The recoil ejection of SiF from the surface of F-modified Cl-Si(111) (originally one Cl on each top Si, 7.8 F/nm² in place of Cl) (T = 0 K, supercell area 1.15 nm², one trajectory following a 7.584 eV outward normal recoil of the whole SiF species, with its Si atom 1.61 Å deeper than the topmost atom and 3 Si–Si bonds to the surface) was studied in r2SCAN molecular dynamics, where its force on SiF at 9.47 fs (positive back toward the surface) equals 3.39 eV/Å, its force on SiF at 20.12 fs (positive back toward the surface) equals 4.57 eV/Å, its force on SiF at 33.9 fs (positive back toward the surface) equals 2.23 eV/Å, its force on SiF at 50.61 fs (positive back toward the surface) equals 0.81 eV/Å, its force on SiF at 69.39 fs (positive back toward the surface) equals 0.91 eV/Å and its force on SiF at 92.28 fs (positive back toward the surface) equals 0.49 eV/Å.
Within scalar-relativistic r2SCAN, the tungsten–iridium neutral-atom pair in isolation (lowest electronic state found, classical scattering, repulsive part of the potential, W projectile on a stationary Ir target, lab-frame energy) (remark: not checked against measurements) is found to have a nuclear stopping cross section at 196 eV of 500 eV Å², a nuclear stopping cross section at 587 eV of 1040 eV Å², a nuclear stopping cross section at 1956 eV of 2120 eV Å² and a nuclear stopping cross section at 5869 eV of 3780 eV Å².
Within r2SCAN+rVV10, the Mo monomer on Cu(111) with a quarter of the first-layer atoms replaced by Al (remark: this method missed its lab check on metal adatoms; the added element's arrangement is assumed) is found to have a ΔE_ads from the free atom (negative = exothermic) of -2.625 eV.
Within r2SCAN+rVV10, the reaction CHO2* + H* → H2 + CO2* at a full inhibitor layer of HCOOH (bound by HCOOH + OH* → CHO2* + H2O; 4.5 per nm²) on amorphous Al2O3 surface bearing 7.2 OH groups per nm² (surface cell area 1.11 nm²) (remark: one patch of a glass that a learned potential made; the slab has a lower form) is found to have a H-H separation at the saddle point (bond formed in the reaction) of 0.87 Å, a C–H separation at the saddle point for the bond that breaks of 1.61 Å, an O–H separation at the saddle point for the bond that breaks of 1.42 Å and a lower bound on the imaginary frequency of the transition state of 776 cm-1.
the gas-phase dissociative electron attachment e⁻ + TiI → Ti⁻ + I was studied in ωB97M-V//ωB97X-D3(BJ) (remark: not checked against measurements; includes a large, rough spin-orbit shift), where its thermodynamic threshold energy at 0 K equals 2.79 eV.
Within PBEsol, ZrO2 in the tetragonal P42/nmc structure with Cr replacing 12.5% of the cations, charge-balanced by vacancies on 3.12% of the O sites (zero stress, one Zr28Cr4O62 special quasirandom structure (SQS)) (remark: not checked against measurements; the tetragonal cell is distorted, and is tetragonal only on average) is found to have a one third of the trace of the optical dielectric tensor of 5.83.
the reactant complex of the gas-phase reaction Al(CH3CH(CH3)O)(CH3)2 + Si(NH2)4 → Al(NHSi(NH2)3)(CH3CH(CH3)O)(CH3) + CH4 (singlet; second reactant: a molecular model of an amino group; surface modeled: silicon nitride) was studied in PBE0-D3(BJ)//ωB97X-D3(BJ) (remark: not checked against measurements), where its enthalpy relative to the separated reactants at 298 K equals -120.6 kJ mol⁻¹.
TiSi2 [Fddd] (C54 structure, axes b < a < c, in biaxial tension in (100), equal strains in the plane, free along its normal) was studied in RPBE (remark: not checked against measurements; in r2SCAN an instability sets in before the peak), where its ideal biaxial tensile strength σ_id (first peak in true stress) equals 23.9 GPa and its nominal equibiaxial strain at the stress maximum equals 12 %.
wurtzite-type Al0.67Sc0.33N with indium substituted on 12.5% of the cation sites (σ = 0, Al26Sc16In6N48 SQS (one configuration), lowest path found for P reversal of 48 f.u., no constraint on the path) was studied in LDA (remark: not checked against measurements), where its polarization switching barrier equals 72.2 meV per formula unit.
N_{O}–H_{i} in baddeleyite (zirconia) (charge +2, on the O site with 3 Zr at 2.05 to 2.16 Å, atom: N with 1 H at 1.02 Å, 1 O at 1.48 Å and 2 Zr at 2.18 to 2.30 Å, part of the defect) was studied in PBEsol ΔSCF on r2SCAN geometries (remark: such values missed their lab check), where its N 1s core-level binding energy shift relative to substitutional N on the O site in charge state -1 equals 4.20 eV.
The point defect As_{O} in quartz (silica) [P3_221, no. 154] (total magnetization (μB): 1 for q = +2, 0 for q = +1, metastable minimum for q = +1) was studied in HSE06 (remark: it has rearranged away from the named sites; a lower state was found), where its mass-weighted atomic displacement between the relaxed +2 and +1 charge states equals 2.16 amu^½ Å and its maximum atomic displacement between charge states +2 and +1 equals 0.14 Å.
a regular Si-O bond near the interface of SiO2 on Si0.5Ge0.5(001) strained to Si (0.6 Å into the Si0.5Ge0.5 from interface 1, total charge 0, reaction: Si-O + H2 → Si-H + H-O) was studied in RPBE + transition-state theory with a kT/h prefactor (remark: one path at one site in one model; not checked against measurements), where its zero-point-corrected log10 of the reverse reaction rate in s⁻¹ at 125 °C equals 6.9 and its zero-point-corrected log10 of the reverse reaction rate in s⁻¹ at 400 °C equals 9.6.
Within r2SCAN+rVV10, trisilylamine adsorbed on fluorinated monoclinic HfO2(001), with 7.6 bridging F per nm² (non-dissociative adsorption, θ = 0.95 nm⁻²) (remark: one of several forms of this termination; the surface is metastable, as it has a lower form; at best metastable, as a reacted form is lower in r2SCAN+rVV10) is found to have a Bader net charge on the adsorbed molecule or its fragments of 0.11 e and a vacuum energy level shift on adsorption of -0.54 eV.
gaseous W(SiH3O)2Cl2 was studied in PBE0-D3(BJ)//ωB97X-D3(BJ) (remark: strong spin-orbit coupling is left out), where its singlet–triplet gap (E_S − E_T) equals 12.4 kJ mol⁻¹.
MoO2Cl* → MoOCl* + O* on Mo(110) precovered with 8.0 O/nm² (supercell area of 1.12 nm²) was studied in r2SCAN+rVV10//rev-vdW-DF2 (remark: this method puts whole depositions too far uphill; the layer rearranges into a higher form than its reference, and a lower one may exist), where its reaction energy with each species adsorbed separately equals -0.10 eV.
Within B3LYP-D4/C-PCM, the fourth intermediate in the aqueous cleavage of the Si-N bond of Si(NH2)3-NHSi(CH3)3 (a cluster model of SiCN) by acid hydrolysis with H3O⁺ (3 further explicit waters, etchant at 1 mol/L, associative path; at this point: adduct) is found to have a r(Si–N_leaving) of 1.853 Å, a silicon–oxygen distance in the new bond of 1.629 Å and an angle between the newly bound group and the leaving group at the reaction center of 111 °.